Simulation summary

Q: What does HSE06 give for Nb$_{2}$Te$_{3}$O$_{11}$ (P2$_{1}$2$_{1}$2, no. 18)?
A: The computed min. direct gap is 3.88 eV, the bandgap calculated with spin–orbit coupling (SOC) is 3.86 eV and the computed minimum direct band gap with spin-orbit coupling is 3.87 eV.

Q: What does r2SCAN give for FrRbSO$_{4}$ (P3m1, no. 156)?
A: The computed min. direct gap is 5.43 eV, the bandgap calculated with spin–orbit coupling (SOC) is 5.36 eV and the computed minimum direct band gap with spin-orbit coupling is 5.41 eV.

Task: estimate the HSE06 result for RbAtF (I4/mmm, no. 139).
Answer: computed min. direct gap 1.92 eV, bandgap calculated with spin–orbit coupling (SOC) 1.21 eV and computed minimum direct band gap with spin-orbit coupling 1.21 eV

Q: What does HSE06 give for CaHfSiO$_{5}$ (C2/c, no. 15)?
A: The computed min. direct gap is 6.73 eV, the bandgap calculated with spin–orbit coupling (SOC) is 6.69 eV and the computed minimum direct band gap with spin-orbit coupling is 6.71 eV.

Task: estimate the HSE06 result for C$_{14}$H$_{11}$N$_{3}$O$_{4}$ (P2$_{1}$, no. 4).
Answer: computed min. direct gap 3.20 eV and bandgap calculated with spin–orbit coupling (SOC) 3.03 eV

Q: What does r2SCAN+rVV10 give for C$_{11}$H$_{6}$O$_{3}$ (C2/c, no. 15)?
A: The computed min. direct gap is 2.92 eV.

Task: estimate the HSE06 result for Sr2GaTaO6 (C2/m).
Answer: computed min. direct gap 5.69 eV, bandgap calculated with spin–orbit coupling (SOC) 5.61 eV and computed minimum direct band gap with spin-orbit coupling 5.61 eV

Task: estimate the HSE06 result for SrYbAsI (R3m, no. 160).
Answer: computed min. direct gap 1.49 eV, bandgap calculated with spin–orbit coupling (SOC) 0.90 eV and computed minimum direct band gap with spin-orbit coupling 0.96 eV

Task: estimate the HSE06 result for the magnesium vanadium oxide Mg$_{3}$V$_{2}$O$_{8}$ (R$\bar{3}$m, no. 166).
Answer: computed min. direct gap 5.00 eV and bandgap calculated with spin–orbit coupling (SOC) 4.98 eV
In experiments on Mg3V2O8 (Cmce), the optical gap is 3.85 eV (fundamental absorption boundary, optical absorption).

Task: estimate the HSE06 result for the bismuth tin sulfide Bi$_{2}$SnS$_{4}$ (C2/m, no. 12).
Answer: computed min. direct gap 1.00 eV, bandgap calculated with spin–orbit coupling (SOC) 0.32 eV and computed minimum direct band gap with spin-orbit coupling 0.54 eV
As measured, Bi2SnS4 (hexagonal) has a band gap of 0.54 eV.

Q: What does HSE06 give for NaLaCoWO$_{6}$ (P2$_{1}$, no. 4)?
A: The computed min. direct gap is 3.61 eV and the bandgap calculated with spin–orbit coupling (SOC) is 3.55 eV.

Task: estimate the HSE06 result for the strontium iron ruthenium oxide Sr$_{3}$FeRuO$_{7}$ (I4mm, no. 107).
Answer: computed min. direct gap 0.74 eV

Q: What does HSE06 give for C$_{7}$H$_{8}$OS$_{2}$ (Pca2$_{1}$, no. 29)?
A: The computed min. direct gap is 3.63 eV and the bandgap calculated with spin–orbit coupling (SOC) is 3.63 eV.

Q: What does HSE06 give for KTi2V3O12 (R-3c)?
A: The computed min. direct gap is 3.74 eV and the bandgap calculated with spin–orbit coupling (SOC) is 3.55 eV.

Q: What does HSE06 give for Na3BiCd2O6 (C2/m)?
A: The computed min. direct gap is 2.46 eV, the bandgap calculated with spin–orbit coupling (SOC) is 2.38 eV and the computed minimum direct band gap with spin-orbit coupling is 2.47 eV.

Q: What does r2SCAN give for NaSb(PO$_{4}$)$_{2}$ (C2/m, no. 12)?
A: The computed min. direct gap is 3.63 eV and the bandgap calculated with spin–orbit coupling (SOC) is 3.42 eV.

Task: estimate the r2SCAN result for Ba2CoN2 (C2/m).
Answer: computed min. direct gap 0.26 eV

Q: What does HSE06 give for Lu$_{4}$O$_{4}$Se$_{3}$ (Amm2, no. 38)?
A: The computed min. direct gap is 1.80 eV and the bandgap calculated with spin–orbit coupling (SOC) is 1.78 eV.

Task: estimate the HSE06 result for the lead chloride PbCl$_{4}$ (C2/c, no. 15).
Answer: computed min. direct gap 2.94 eV, bandgap calculated with spin–orbit coupling (SOC) 2.93 eV and computed minimum direct band gap with spin-orbit coupling 2.93 eV

Q: What does HSE06 give for FeP$_{2}$O$_{6}$ (C2/c, no. 15)?
A: The computed min. direct gap is 3.97 eV.

Q: What does HSE06 give for Bi3AuO6 (P2/m)?
A: The computed min. direct gap is 2.42 eV, the bandgap calculated with spin–orbit coupling (SOC) is 2.38 eV and the computed minimum direct band gap with spin-orbit coupling is 2.41 eV.

Task: estimate the HSE06 result for Li3Co(CO3)(PO4) (P21/m).
Answer: computed min. direct gap 4.90 eV

Task: estimate the r2SCAN result for the radium samarium bismuth oxide Ra$_{2}$SmBiO$_{6}$ (Fm$\bar{3}$m, no. 225) (remark: 4f levels left out).
Answer: computed min. direct gap 2.68 eV, bandgap calculated with spin–orbit coupling (SOC) 2.67 eV and computed minimum direct band gap with spin-orbit coupling 2.70 eV

Q: What does HSE06 give for the lutetium scandium oxide LuScO$_{3}$ (P6$_{3}$cm, no. 185)?
A: The computed min. direct gap is 4.71 eV, the bandgap calculated with spin–orbit coupling (SOC) is 4.69 eV and the computed minimum direct band gap with spin-orbit coupling is 4.69 eV.